Calculated properties

We ran PBEsol on the Ti-Co-Cu compound TiCoCu$_{2}$ in P4mm, no. 99 (under biaxial strain of +0.5% in the (001) plane) and found that its DOS at the Fermi level is 0.470 states/eV per atom, its average Fermi velocity is 3.410 10⁵ m/s, its E(ε) − E(0) is 0.464 meV per atom and its mean in-plane stress σ$_{∥}$ (positive = tensile) is 1.484 GPa. When InGaAl3Sb5 in Imm2 is calculated with revPBE+D3(BJ), the conduction-band effective mass is 0.06 m₀.